Computed values

amorphous phase of InGaZnO4 (270 K/ps quench), O atom (bonded to 2 In and 2 Zn; 2.69 Å from the defect) at an O vacancy holding two H (charge 0; as two H on metals; the missing O was bonded to 2 Ga and 1 Zn; nearest metals Zn at 1.8 Å, Ga at 2.0 Å, Ga at 2.2 Å, In at 3.6 Å and Zn at 3.7 Å)
functional: LAK on r2SCAN geometries
remark: such values missed their lab check; a learned potential made the glass; includes a lasting rearrangement of the glass
NQCC C_Q for ¹⁷O: 1.17 MHz

a-In–Ga–Zn–O with cation ratio In:Ga:Zn = 4:2:3, O atom (bonded to 2 In, 1 Ga and 2 Zn at 1.96 to 2.50 Å), quenched, defect-free, sample ID 6
functional: HSE06 on r2SCAN geometries
remark: such values missed their lab check; a learned potential made the glass
NQCC C_Q for ¹⁷O: -2.36 MHz

a-In–Ga–Zn–O with cation ratio In:Ga:Zn = 2:2:1, O atom (bonded to 2 In and 1 Ga; 3.03 Å from the defect) at interstitial H (charge -1; as a hydroxyl; nearest metals Ga at 2.3 Å, Ga at 2.8 Å, In at 2.9 Å, Zn at 2.9 Å and In at 3.3 Å)
functional: r2SCAN
remark: such values missed their lab check; a learned potential made the glass; metals trap two of the electrons, and in HSE06 such forms are almost never as stable as charge +1; includes a lasting rearrangement of the glass
NQCC C_Q for ¹⁷O: 5.86 MHz
asymmetry ηQ of the quadrupole coupling tensor: 0.45

a-In–Ga–Zn–O with cation ratio In:Ga:Zn = 5:1:6, O atom (bonded to 2 In and 1 Zn; 3.42 Å from the defect) at interstitial H (charge +1; as a hydroxyl; nearest metals Zn at 2.6 Å, Zn at 2.6 Å, In at 2.6 Å, Zn at 2.8 Å and Zn at 2.8 Å)
functional: r2SCAN
remark: such values missed their lab check; a learned potential made the glass; includes a lasting rearrangement of the glass
NQCC C_Q for ¹⁷O: 4.94 MHz
asymmetry ηQ of the quadrupole coupling tensor: 0.73

non-crystalline Ga2O3, O atom (bonded to 3 Ga; 2.71 Å from the defect) at interstitial H (charge -1; as a hydroxyl; nearest metals Ga at 2.3 Å, Ga at 2.5 Å, Ga at 2.6 Å, Ga at 2.9 Å and Ga at 3.2 Å)
functional: LAK on r2SCAN geometries
remark: such values missed their lab check; a learned potential made the glass; metals trap two of the electrons, and in HSE06 such forms are almost never as stable as charge +1; includes a lasting rearrangement of the glass
NQCC C_Q for ¹⁷O: 5.51 MHz

a-In–Ga–Zn–O with cation ratio In:Ga:Zn = 4:1:1, O atom (bonded to 3 In and 1 Zn; 2.72 Å from the defect) at an O vacancy (charge +2; the missing O was bonded to 3 In and 1 Ga; nearest metals In at 2.2 Å, Ga at 2.2 Å, In at 2.4 Å, In at 2.7 Å and Zn at 3.0 Å)
functional: r2SCAN
remark: such values missed their lab check; a learned potential made the glass; includes a lasting rearrangement of the glass
NQCC C_Q for ¹⁷O: 2.84 MHz
asymmetry ηQ of the quadrupole coupling tensor: 0.80

a-In–Ga–Zn–O with cation ratio In:Ga:Zn = 1:3:2, O atom (bonded to 2 Ga and 1 Zn; 3.56 Å from the defect) at an O vacancy holding one H (charge +1; as H on metal; the missing O was bonded to 1 In, 1 Ga and 2 Zn; nearest metals Ga at 1.8 Å, Zn at 1.9 Å, In at 2.4 Å, Zn at 2.6 Å and Ga at 3.6 Å)
functional: HSE06 on r2SCAN geometries
remark: such values missed their lab check; a learned potential made the glass
NQCC C_Q for ¹⁷O: 5.95 MHz

a-InGaO (In:Ga = 1:1), O atom (bonded to 3 In; 2.71 Å from the defect) at an O vacancy holding one H (charge -1; as H on metal; the missing O was bonded to 4 In; nearest metals In at 2.1 Å, In at 2.3 Å, In at 2.3 Å, In at 2.6 Å and Ga at 3.1 Å)
functional: HSE06 on r2SCAN geometries
remark: such values missed their lab check; a learned potential made the glass; it may ionize in a larger cell; metals trap two of the electrons, and in HSE06 such forms are almost never as stable as charge +1
NQCC C_Q for ¹⁷O: 5.27 MHz